Relaxed structures from a DFT study of Y on Al's site at the threading mixed (a+c) dislocation in AlN (P63mc)

They can include metastable forms and reference structures, such as a clean host or a free molecule. Learned potentials proposed many of the starting structures, and made any amorphous part.

The defect in the dipole's cell (Al335N336Y), relaxed in r2SCAN:
672
Lattice="18.421 -18.8895 1.8583 18.7425 18.8895 -2.6399 0 0 9.9566" pbc="T T T"
N 16.706 11.743 -1.469
N 22.891 11.657 -1.542
N 19.836 11.976 -1.515
Al 27.5 7.233 -1.41
N 15.283 14.517 -1.377
Al 25.981 9.858 -1.268
N 21.574 14.44 -1.285
N 18.428 14.496 -1.252
Al 24.455 7.198 -1.087
Al 13.457 9.948 -1.144
Al 26.076 4.572 -1.045
Al 15.089 7.192 -1.004
Al 16.568 9.9 -0.952
Y 19.778 9.884 -0.971
Al 22.955 9.853 -1.013
Al 24.468 12.526 -1.024
N 20.374 17.125 -0.985
N 17.281 17.19 -0.979
Al 21.423 7.144 -0.916
Al 18.193 7.152 -0.892
Al 15.128 12.666 -0.942
Al 27.892 2.029 -0.766
Al 16.816 4.475 -0.794
Al 19.957 4.507 -0.771
Al 23.053 4.487 -0.838
Al 21.426 12.647 -0.828
Al 18.279 12.688 -0.801
Al 34.481 0.991 -0.654
Al 31.399 1.253 -0.68
Al 24.854 1.838 -0.668
Al 18.683 1.808 -0.575
Al 21.77 1.808 -0.597
Al 20.058 15.314 -0.588
Al 16.919 15.379 -0.608
Al 29.574 -0.485 -0.517
Al 23.593 -0.885 -0.371
Al 26.665 -0.806 -0.376
N 31.872 4.679 -0.305
Al 18.887 18.028 -0.283
Al 25.46 -3.564 -0.094
Al 9.439 0.45 -0.072
Al 33.414 3.709 -0.097
N 30.385 -4.278 -0.011
N 7.095 4.415 -0.013
Al 28.648 -3.454 0.128
Al 6.548 0.779 0.052
Al 3.488 0.871 0.057
Al 27.19 -6.24 0.199
Al 13.183 -3.688 0.237
N 28.985 4.64 0.33
N 8.834 7.103 0.309
Al 5.428 3.539 0.388
N 10.373 4.27 0.482
N 27.444 7.25 0.471
N 10.401 9.923 0.468
Al 30.352 -6.12 0.556
N 8.723 -4.665 0.632
Al 8.619 3.433 0.604
N 25.908 9.884 0.618
Al 11.774 -6.375 0.71
Al 30.556 3.869 0.73
Al 7.195 6.209 0.705
N 11.96 7.118 0.659
N 7.182 -7.274 0.79
N 26.057 4.556 0.836
N 24.419 7.209 0.802
N 13.507 9.952 0.775
N 32.625 -1.579 0.896
Al 29.023 6.399 0.888
N 15.118 7.191 0.912
N 22.847 9.884 0.89
N 24.414 12.563 0.863
Al 10.275 -9.021 0.977
Al 10.278 -3.876 1
N 13.675 4.407 0.966
Al 10.36 6.124 1.048
N 18.259 7.21 1.021
N 21.369 7.203 0.989
Al 27.481 9.005 1.044
N 16.657 9.922 0.967
N 15.149 12.679 0.967
Al 32.21 -3.403 1.088
N 27.939 1.953 1.117
N 16.851 4.481 1.113
N 19.975 4.498 1.128
N 23.05 4.496 1.053
N 18.285 12.637 1.107
N 21.369 12.609 1.076
Al 8.753 -6.413 1.202
N 5.822 -4.57 1.162
N 31.419 1.394 1.217
N 24.877 1.816 1.231
Al 11.928 8.974 1.206
N 19.773 9.912 1.236
N 34.487 1.051 1.252
N 12.502 1.606 1.33
N 15.607 1.751 1.317
N 18.705 1.792 1.328
N 21.794 1.794 1.304
Al 25.988 6.344 1.308
N 20.011 15.334 1.313
N 16.894 15.377 1.294
N 29.551 -0.527 1.354
Al 27.626 3.744 1.392
Al 13.549 6.254 1.42
Al 24.417 8.983 1.37
Al 13.512 11.79 1.365
N 7.792 -1.968 1.497
N 20.53 -0.914 1.54
N 23.612 -0.905 1.528
N 26.673 -0.84 1.518
Al 12.158 3.434 1.542
Al 22.938 6.297 1.542
Al 15.061 9.02 1.462
Al 22.908 11.656 1.531
N 4.725 -1.816 1.599
N 11.319 -1.337 1.633
N 14.354 -1.004 1.637
N 17.444 -0.926 1.573
Al 34.245 -0.778 1.597
Al 24.622 3.625 1.644
Al 16.702 6.303 1.596
Al 19.837 6.307 1.625
Al 21.35 8.981 1.624
Al 16.687 11.732 1.585
N 18.845 18.061 1.614
N 22.321 -14.386 1.711
N 19.205 -14.336 1.724
Al 7.387 -3.75 1.726
N 22.352 -3.622 1.745
Al 31.311 -0.505 1.746
Al 15.317 3.571 1.72
Al 18.196 9.003 1.653
Al 19.824 11.716 1.714
Al 15.252 14.464 1.685
N 19.25 -3.619 1.762
N 25.485 -3.593 1.814
N 9.413 0.484 1.791
Al 18.452 3.606 1.777
Al 21.551 3.604 1.754
N 33.387 3.792 1.773
Al 18.431 14.416 1.812
Al 21.538 14.374 1.792
Al 18.83 -17.973 1.938
N 16.151 -14.267 1.881
N 20.933 -11.684 1.875
N 24.08 -11.733 1.935
N 22.552 -9.018 1.942
N 20.944 -6.318 1.884
N 24.07 -6.32 1.927
N 16.179 -3.64 1.869
N 6.558 0.823 1.942
Al 23.379 0.913 1.945
Al 26.48 0.994 1.884
Al 29.576 1.386 1.914
N 17.837 -11.643 1.973
N 19.434 -8.991 1.963
N 17.848 -6.311 1.967
Al 4.406 -3.62 1.979
N 28.67 -3.47 2.026
Al 14.128 0.825 2.012
N 3.506 0.906 1.956
Al 17.2 0.89 1.994
Al 20.287 0.899 1.98
Al 33.03 2.013 2.026
N 16.347 -8.98 2.133
N 25.694 -9.023 2.066
N 27.219 -6.256 2.109
N 13.156 -3.763 2.103
Al 17.271 17.134 2.095
Al 20.353 17.083 2.092
Al 20.729 -15.294 2.211
N 14.771 -11.607 2.247
N 14.783 -6.344 2.188
Al 19.024 -1.808 2.215
Al 22.109 -1.804 2.193
Al 25.202 -1.764 2.208
Al 28.296 -1.626 2.21
Al 11.173 0.518 2.177
Al 17.661 -15.254 2.29
Al 15.951 -1.83 2.287
Al 9.484 -1.487 2.333
Al 6.343 -1.011 2.276
Al 3.233 -0.914 2.328
N 5.451 3.576 2.295
Al 22.474 -12.615 2.427
Al 20.822 -4.508 2.386
Al 23.943 -4.497 2.412
Al 12.899 -1.974 2.397
Al 19.375 -12.579 2.451
Al 20.986 -9.901 2.516
N 13.273 -8.974 2.45
Al 19.41 -7.2 2.531
Al 22.511 -7.21 2.503
N 30.403 -6.127 2.479
Al 17.746 -4.509 2.459
N 8.634 3.438 2.495
N 30.42 3.708 2.501
Al 16.32 -12.534 2.641
Al 17.904 -9.878 2.621
Al 24.106 -9.928 2.563
Al 25.651 -7.192 2.612
N 11.721 -6.345 2.589
Al 27.12 -4.408 2.563
Al 8.191 1.594 2.65
N 7.223 6.227 2.614
N 11.73 -11.598 2.668
Al 16.35 -7.204 2.696
Al 14.723 -4.555 2.657
Al 5.107 1.746 2.653
Al 2.021 1.808 2.654
Al 27.243 -9.944 2.759
N 10.149 -3.663 2.772
Al 31.961 4.612 2.809
N 28.964 6.361 2.768
Al 14.845 -9.855 2.881
N 10.213 -8.996 2.859
Al 28.798 -7.114 2.873
N 27.434 8.979 2.926
Al 13.299 -12.484 3.038
Al 13.301 -7.21 3.013
N 32.161 -3.425 2.969
Al 7.098 4.377 3.05
N 10.414 6.124 2.97
N 8.694 -6.362 3.081
Al 11.707 -4.558 3.105
Al 30.424 -4.291 3.076
N 11.963 8.961 3.121
N 25.935 6.31 3.195
Al 11.795 -9.856 3.268
N 27.528 3.67 3.256
N 13.578 6.239 3.332
N 24.382 8.966 3.256
N 13.539 11.796 3.282
N 12.138 3.445 3.434
Al 29.095 4.617 3.447
N 22.9 6.27 3.434
Al 8.805 7.09 3.37
N 15.078 9.017 3.37
N 22.896 11.661 3.421
Al 10.267 -7.249 3.452
N 34.214 -0.751 3.487
N 24.559 3.584 3.534
N 16.698 6.287 3.499
N 19.814 6.284 3.523
N 21.332 8.971 3.515
Al 10.374 9.916 3.53
N 16.696 11.75 3.493
N 7.284 -3.666 3.592
N 31.293 -0.52 3.616
N 15.294 3.55 3.625
Al 10.416 4.295 3.567
Al 27.493 7.233 3.57
N 18.195 8.999 3.552
N 19.826 11.721 3.61
N 15.287 14.513 3.602
N 18.418 3.58 3.681
N 21.504 3.573 3.653
Al 11.943 7.125 3.719
Al 25.948 9.855 3.706
N 18.453 14.441 3.714
N 21.552 14.395 3.684
N 18.844 -17.933 3.839
Al 8.838 -4.626 3.75
N 23.33 0.874 3.846
N 26.433 0.948 3.786
N 29.533 1.328 3.803
Al 13.485 9.946 3.83
Al 7.223 -7.256 3.888
N 4.329 -3.59 3.869
N 14.101 0.79 3.907
N 17.164 0.857 3.893
N 20.243 0.866 3.881
N 33.02 2.058 3.905
Al 26.071 4.577 3.934
Al 24.439 7.206 3.897
Al 32.627 -1.646 3.966
Al 13.651 4.448 4.026
Al 15.104 7.2 3.981
Al 16.624 9.931 4.039
Al 22.898 9.88 3.983
Al 24.465 12.524 3.955
Al 15.129 12.665 4.038
N 20.377 17.108 3.994
N 17.29 17.168 3.997
N 20.745 -15.264 4.113
N 18.983 -1.84 4.114
N 22.072 -1.837 4.094
N 25.17 -1.802 4.11
N 28.259 -1.686 4.105
N 11.154 0.549 4.052
Al 23.042 4.509 4.134
Al 18.252 7.185 4.094
Al 21.373 7.173 4.066
Al 19.782 9.897 4.105
Al 21.422 12.59 4.15
N 17.665 -15.218 4.185
N 15.91 -1.869 4.183
N 9.427 -1.383 4.234
N 6.284 -0.961 4.178
N 3.18 -0.873 4.229
Al 27.891 2.031 4.212
Al 16.829 4.502 4.179
Al 19.958 4.51 4.21
Al 18.275 12.625 4.176
N 19.374 -12.557 4.347
N 22.487 -12.592 4.329
Al 5.833 -4.595 4.261
N 20.793 -4.53 4.286
N 23.927 -4.519 4.32
N 12.88 -2.028 4.276
Al 34.481 0.992 4.325
Al 31.399 1.253 4.3
Al 24.851 1.845 4.309
N 20.981 -9.892 4.416
N 19.386 -7.207 4.427
N 22.504 -7.217 4.407
N 17.705 -4.536 4.353
Al 12.503 1.671 4.401
Al 15.59 1.782 4.391
Al 18.683 1.811 4.403
Al 21.772 1.813 4.381
Al 16.938 15.349 4.363
Al 20.059 15.293 4.392
N 16.304 -12.508 4.526
N 17.883 -9.869 4.513
N 24.117 -9.922 4.47
N 25.661 -7.204 4.524
N 14.662 -4.59 4.541
N 27.12 -4.442 4.48
Al 29.573 -0.485 4.462
N 8.14 1.657 4.541
Al 17.36 -17.027 4.566
N 16.307 -7.216 4.585
Al 7.738 -2.044 4.595
Al 20.51 -0.895 4.617
Al 23.593 -0.882 4.607
Al 26.664 -0.804 4.602
N 1.978 1.849 4.553
N 5.066 1.791 4.553
N 27.271 -9.954 4.675
Al 4.691 -1.86 4.677
Al 11.289 -1.217 4.728
Al 14.341 -0.961 4.713
Al 17.427 -0.901 4.651
N 31.874 4.68 4.674
Al 18.891 18.018 4.693
Al 19.243 -14.367 4.807
Al 22.343 -14.414 4.785
N 14.806 -9.86 4.767
N 28.831 -7.133 4.792
Al 19.238 -3.6 4.84
Al 22.332 -3.602 4.819
N 13.255 -12.498 4.916
N 13.245 -7.237 4.897
Al 25.461 -3.564 4.884
Al 9.439 0.451 4.906
Al 33.414 3.709 4.881
Al 16.211 -14.304 4.975
Al 20.948 -11.696 4.953
Al 24.075 -11.746 5.004
Al 19.445 -8.988 5.045
Al 22.547 -9.015 5.016
Al 20.937 -6.305 4.962
Al 24.052 -6.304 5
N 11.623 -4.637 4.973
N 30.386 -4.28 4.969
Al 16.179 -3.613 4.954
Al 6.549 0.78 5.031
Al 3.488 0.872 5.036
N 7.094 4.416 4.965
Al 17.873 -11.656 5.06
N 11.748 -9.878 5.149
Al 25.675 -9.023 5.133
Al 17.854 -6.297 5.05
Al 28.649 -3.455 5.107
Al 16.375 -8.978 5.223
Al 27.191 -6.241 5.177
Al 13.182 -3.687 5.215
Al 14.827 -11.628 5.341
N 10.209 -7.28 5.331
Al 14.805 -6.323 5.282
N 28.986 4.639 5.308
N 8.834 7.103 5.287
Al 5.428 3.539 5.366
N 27.446 7.247 5.45
N 10.399 9.923 5.445
Al 13.317 -8.986 5.545
Al 30.354 -6.122 5.535
N 10.373 4.269 5.461
N 8.719 -4.667 5.611
Al 8.618 3.433 5.582
N 11.96 7.116 5.637
N 25.917 9.881 5.589
Al 11.772 -6.376 5.689
Al 30.557 3.869 5.706
Al 7.194 6.208 5.683
N 13.501 9.95 5.746
Al 11.791 -11.626 5.767
N 7.176 -7.275 5.769
N 26.058 4.553 5.814
N 24.42 7.206 5.785
N 24.422 12.563 5.844
N 32.627 -1.58 5.873
N 13.674 4.404 5.944
Al 29.025 6.397 5.866
N 15.119 7.189 5.895
N 21.371 7.157 5.944
N 16.621 9.94 5.93
N 22.888 9.898 5.86
N 15.144 12.681 5.949
Al 10.264 -9.022 5.956
Al 10.275 -3.879 5.978
N 23.053 4.489 6.025
Al 10.358 6.123 6.026
N 18.261 7.165 5.981
Al 27.488 9.005 6.018
N 21.403 12.621 6.03
N 5.819 -4.573 6.141
Al 32.217 -3.404 6.068
N 27.94 1.952 6.095
N 16.848 4.473 6.085
N 19.974 4.491 6.113
N 19.775 9.903 6.072
N 18.253 12.65 6.063
Al 8.749 -6.416 6.181
N 34.491 1.042 6.23
N 31.421 1.39 6.196
N 24.877 1.813 6.207
Al 11.924 8.974 6.18
N 29.552 -0.528 6.333
N 12.502 1.605 6.309
N 15.606 1.748 6.293
N 18.704 1.789 6.306
N 21.795 1.791 6.282
Al 25.991 6.341 6.287
Al 13.509 11.789 6.342
N 20.011 15.326 6.295
N 16.894 15.376 6.266
Al 27.628 3.743 6.371
Al 13.547 6.252 6.399
Al 15.046 9.022 6.442
Al 24.437 8.982 6.351
N 17.319 -16.988 6.463
N 7.791 -1.969 6.474
N 20.53 -0.915 6.518
N 23.613 -0.906 6.506
N 26.673 -0.841 6.496
Al 12.157 3.433 6.521
Al 22.941 6.285 6.523
Al 18.148 8.972 6.51
Al 21.394 8.95 6.482
Al 22.918 11.657 6.518
N 4.72 -1.828 6.576
N 11.319 -1.336 6.611
N 14.354 -1.005 6.615
N 17.443 -0.928 6.552
Al 34.251 -0.791 6.572
Al 24.624 3.622 6.621
Al 16.7 6.29 6.579
Al 19.839 6.299 6.614
Al 16.68 11.734 6.571
Al 19.828 11.768 6.577
N 18.845 18.058 6.59
N 22.321 -14.385 6.689
N 19.205 -14.335 6.703
Al 7.382 -3.751 6.704
N 19.25 -3.619 6.74
N 22.352 -3.622 6.723
Al 31.313 -0.507 6.724
Al 15.315 3.566 6.697
Al 21.554 3.601 6.733
Al 15.252 14.467 6.662
N 16.18 -3.64 6.847
N 25.485 -3.593 6.792
N 9.413 0.483 6.769
Al 18.448 3.601 6.755
N 33.39 3.787 6.751
Al 18.425 14.416 6.8
Al 21.544 14.376 6.775
Al 18.83 -17.972 6.916
N 16.152 -14.266 6.86
N 20.933 -11.684 6.853
N 24.08 -11.733 6.913
N 19.434 -8.991 6.941
N 22.551 -9.018 6.92
N 17.848 -6.311 6.945
N 20.944 -6.318 6.862
N 24.069 -6.32 6.905
N 6.557 0.82 6.92
N 3.506 0.901 6.934
Al 23.38 0.912 6.923
Al 26.481 0.993 6.862
Al 29.578 1.386 6.893
N 17.837 -11.642 6.951
N 25.693 -9.023 7.044
Al 4.391 -3.637 6.951
N 28.67 -3.47 7.005
Al 14.127 0.823 6.99
Al 17.199 0.888 6.972
Al 20.286 0.898 6.958
Al 33.034 2.007 7.003
N 16.348 -8.98 7.111
N 27.218 -6.256 7.087
N 13.157 -3.763 7.081
Al 17.27 17.134 7.074
Al 20.353 17.082 7.07
Al 20.729 -15.294 7.189
N 14.771 -11.607 7.225
N 14.784 -6.344 7.166
Al 19.023 -1.808 7.193
Al 22.109 -1.804 7.171
Al 25.202 -1.764 7.186
Al 28.297 -1.627 7.188
Al 11.172 0.518 7.156
Al 17.661 -15.254 7.269
Al 15.95 -1.831 7.265
Al 9.484 -1.49 7.311
Al 6.34 -1.016 7.253
Al 3.234 -0.92 7.306
N 5.45 3.574 7.273
Al 19.375 -12.579 7.43
Al 22.474 -12.615 7.405
N 13.275 -8.974 7.428
Al 17.746 -4.509 7.437
Al 20.822 -4.509 7.364
Al 23.942 -4.497 7.39
Al 12.899 -1.974 7.375
Al 20.986 -9.901 7.495
Al 24.106 -9.928 7.541
Al 19.41 -7.2 7.509
Al 22.511 -7.21 7.481
N 30.401 -6.127 7.457
Al 27.12 -4.408 7.541
N 8.633 3.437 7.472
N 30.421 3.704 7.477
Al 16.321 -12.534 7.619
N 11.731 -11.599 7.646
Al 17.905 -9.878 7.6
Al 25.65 -7.192 7.589
N 11.722 -6.345 7.567
Al 14.723 -4.555 7.635
Al 8.19 1.593 7.628
Al 5.106 1.744 7.631
Al 2.022 1.805 7.632
N 7.221 6.226 7.592
Al 27.241 -9.944 7.736
Al 16.35 -7.204 7.674
N 10.15 -3.662 7.748
N 28.97 6.358 7.746
N 10.218 -8.996 7.835
Al 31.962 4.608 7.786
Al 14.846 -9.855 7.859
Al 28.796 -7.115 7.851
N 32.16 -3.424 7.947
N 10.41 6.123 7.947
N 27.453 8.978 7.9
Al 13.301 -12.484 8.017
Al 13.302 -7.21 7.991
Al 7.097 4.376 8.028
N 8.697 -6.362 8.06
Al 11.708 -4.557 8.082
Al 30.423 -4.29 8.052
N 11.946 8.96 8.096
Al 11.798 -9.856 8.245
N 27.532 3.666 8.235
N 25.949 6.302 8.171
N 24.445 8.959 8.235
N 13.565 6.231 8.308
Al 8.803 7.09 8.347
N 21.549 8.842 8.332
N 15.018 9.012 8.35
N 13.534 11.797 8.26
Al 10.27 -7.249 8.429
N 12.134 3.441 8.413
Al 29.098 4.615 8.425
N 22.931 6.226 8.417
N 17.966 8.863 8.369
N 34.214 -0.753 8.462
N 24.568 3.571 8.513
Al 10.414 4.294 8.544
N 16.664 6.233 8.483
N 19.814 6.297 8.522
Al 10.365 9.916 8.508
N 7.286 -3.665 8.57
N 31.293 -0.52 8.595
N 15.283 3.53 8.605
N 21.506 3.568 8.633
Al 8.839 -4.625 8.727
N 18.415 3.575 8.66
Al 11.936 7.125 8.696
N 18.846 -17.941 8.817
N 4.329 -3.59 8.841
N 23.33 0.872 8.825
N 26.435 0.944 8.765
N 29.534 1.327 8.781
Al 7.228 -7.258 8.864
Al 32.628 -1.646 8.945
N 14.097 0.783 8.886
N 17.163 0.854 8.872
N 20.242 0.863 8.859
N 33.02 2.057 8.882
N 11.153 0.547 9.031
Al 13.647 4.443 9.004
N 20.746 -15.266 9.091
N 18.982 -1.842 9.093
N 22.071 -1.838 9.073
N 25.17 -1.803 9.088
N 28.259 -1.687 9.083
N 17.667 -15.222 9.163
Al 5.834 -4.593 9.236
N 15.909 -1.87 9.161
N 9.427 -1.384 9.213
N 6.284 -0.962 9.155
N 3.18 -0.875 9.206
N 19.374 -12.558 9.326
N 22.486 -12.593 9.307
N 17.704 -4.537 9.331
N 20.793 -4.531 9.264
N 23.927 -4.519 9.298
N 12.879 -2.031 9.254
N 20.981 -9.893 9.394
N 24.116 -9.923 9.448
N 19.386 -7.208 9.405
N 22.503 -7.217 9.385
Al 12.502 1.669 9.379
Al 15.585 1.772 9.371
Al 17.362 -17.033 9.544
N 16.305 -12.51 9.505
N 17.884 -9.87 9.491
N 25.66 -7.204 9.503
N 14.662 -4.59 9.519
N 27.119 -4.442 9.458
N 8.14 1.656 9.519
N 1.978 1.847 9.531
N 5.066 1.791 9.531
N 16.308 -7.216 9.563
Al 7.738 -2.044 9.573
Al 17.427 -0.903 9.629
Al 20.509 -0.897 9.596
N 27.266 -9.954 9.653
N 14.809 -9.861 9.745
Al 4.691 -1.861 9.653
Al 11.289 -1.217 9.705
Al 14.339 -0.964 9.692
Al 19.243 -14.369 9.785
Al 22.343 -14.415 9.763
N 28.829 -7.132 9.77
Al 19.237 -3.601 9.819
Al 22.332 -3.603 9.797
N 13.258 -12.501 9.894
Al 20.948 -11.697 9.931
N 13.246 -7.237 9.875
Al 20.937 -6.305 9.94
Al 16.179 -3.613 9.932
Al 16.212 -14.307 9.952
Al 17.873 -11.657 10.038
Al 24.074 -11.746 9.982
Al 19.445 -8.989 10.023
Al 22.546 -9.015 9.994
Al 17.854 -6.297 10.029
Al 24.052 -6.304 9.978
N 11.624 -4.637 9.951
N 11.755 -9.879 10.125
Al 25.672 -9.023 10.112
Al 16.376 -8.978 10.201
Al 14.828 -11.629 10.319
N 10.213 -7.28 10.309
Al 14.806 -6.323 10.261
Al 13.321 -8.986 10.523
Al 11.794 -11.626 10.745
N 17.32 -16.99 11.441
